DFT results

When Ga replacing Al in Heusler NbRu2Al (1 of 8 replaced) is calculated with rVV10, the electronic DOS in a window of about ±0.4 eV centered on the Fermi energy is 0.113 states/eV per atom.

We ran DFT-HSE06 on neutral Pd on the Au site in PdAu in Pmma (supercell size: 32 atoms) and found that its electronic DOS in a window of about ±0.4 eV centered on the Fermi energy is 0.576 states/eV per atom.

We ran r²SCAN+D3(BJ) on Mg3Pd4Al in I4/mmm and found that its electronic DOS in a window of about ±0.4 eV centered on the Fermi energy is 0.365 states/eV per atom.

When a neutral Ru-on-Bi antisite (site 1 of 2) in NaRuBi2O6 in R3 (30-atom cell) is calculated with optB88-vdW, the electronic DOS in a window of about ±0.4 eV centered on the Fermi energy is 0.547 states/eV per atom.

We ran TM on a neutral vacancy on the Ta sublattice in Ta2TiO6 in P42/mnm (supercell size: 36 atoms) and found that its electronic DOS in a window of about ±0.4 eV centered on the Fermi energy is 0.276 states/eV per atom, its spin polarization ratio near the Fermi energy is 34.98 %, its cell spin magnetic moment is 2.863 μ_B and its maximum local spin moment is 0.719 μ_B.

When a neutral vacancy on the La sublattice in LaNiGeN in P4/nmm (supercell size: 32 atoms) is calculated with r²SCAN+rVV10, the electronic DOS in a window of about ±0.4 eV centered on the Fermi energy is 0.408 states/eV per atom.

We ran optPBE-vdW on Pt3Ge2 in Cmcm and found that its electronic DOS in a window of about ±0.4 eV centered on the Fermi energy is 0.399 states/eV per atom.

When Cd substituting for Mo in Mo3Ir in Pm-3n (1 in 24) is calculated with rev-vdW-DF2, the electronic DOS in a window of about ±0.4 eV centered on the Fermi energy is 0.983 states/eV per atom.

We ran N12 on CoNi4Ag3 in Cmmm and found that its electronic DOS in a window of about ±0.4 eV centered on the Fermi energy is 1.227 states/eV per atom, its spin polarization ratio near the Fermi energy is -62.31 % and its maximum local spin moment is 1.737 μ_B.

When Ga replacing Sn in SrMgAlSn2 in I-4m2 (1 of 10 replaced) is calculated with DFT-PBEsol, the electronic DOS in a window of about ±0.4 eV centered on the Fermi energy is 0.404 states/eV per atom.

We ran DFT (LDA) on Cd substituting for Sc in Sc3TiN4 in Pm-3m (16.7% Cd) and found that its electronic DOS in a window of about ±0.4 eV centered on the Fermi energy is 0.172 states/eV per atom.

When a neutral vacancy on the Fe sublattice in NbFeB4 in P6/mmm (supercell size: 24 atoms) is calculated with MS0, the electronic DOS in a window of about ±0.4 eV centered on the Fermi energy is 0.293 states/eV per atom.

We ran DFT-PBEsol on Cd substituting for In (12-fold site) in YAgIn5 in P4/mmm (1 in 20) and found that its electronic DOS in a window of about ±0.4 eV centered on the Fermi energy is 0.413 states/eV per atom.

We ran AM05 on chromium gallium carbide MAX phase and found that its electronic DOS in a window of about ±0.4 eV centered on the Fermi energy is 0.930 states/eV per atom.

When Pd8GaGe2 in Immm is calculated with r²SCAN+SOC, the electronic DOS in a window of about ±0.4 eV centered on the Fermi energy is 0.334 states/eV per atom.

We ran DFT-PBEsol on Sn substituting for Ta in Ba2CoTaO6 in Fm-3m (1 in 4) and found that its electronic DOS in a window of about ±0.4 eV centered on the Fermi energy is 0.448 states/eV per atom, its spin polarization ratio near the Fermi energy is -22.35 %, its cell spin magnetic moment is 1.088 μ_B and its maximum local spin moment is 0.257 μ_B.

We ran DFT-PBEsol on MnRuFeAl in R3m and found that its electronic DOS in a window of about ±0.4 eV centered on the Fermi energy is 0.604 states/eV per atom and its maximum local spin moment is 2.310 μ_B.

We ran rev-vdW-DF2 on a neutral vacancy on the Cu sublattice (site 2 of 5) in AuCu7Sn8 in P2/m (supercell size: 32 atoms) and found that its electronic DOS in a window of about ±0.4 eV centered on the Fermi energy is 0.344 states/eV per atom.

We ran DFT-HSE06 on a neutral Si vacancy in Cu3Si2 in R-3m (35-atom cell) and found that its electronic DOS in a window of about ±0.4 eV centered on the Fermi energy is 0.245 states/eV per atom.

When Cu substituting for Pd in YPdZnGe2 in I-4m2 (1 in 5) is calculated with DFT-HSE06, the electronic DOS in a window of about ±0.4 eV centered on the Fermi energy is 0.169 states/eV per atom.

When Cl replacing Se in La6As3TeSe2 in P-1 (1 of 6 replaced) is calculated with HSE12s, the electronic DOS in a window of about ±0.4 eV centered on the Fermi energy is 0.351 states/eV per atom.

When neutral Ag on the Mg site in Mg2Ag5Cu in Pbam (supercell size: 32 atoms) is calculated with SCAN+rVV10, the electronic DOS in a window of about ±0.4 eV centered on the Fermi energy is 0.273 states/eV per atom.

When SrSi6 in Cmcm is calculated with DFT (LDA), the electronic DOS in a window of about ±0.4 eV centered on the Fermi energy is 0.308 states/eV per atom.

When a neutral vacancy on the Zn sublattice (site 2 of 3) in CaMg2Zn9 in C2/m (supercell size: 36 atoms) is calculated with DFT (LDA), the electronic DOS in a window of about ±0.4 eV centered on the Fermi energy is 0.288 states/eV per atom.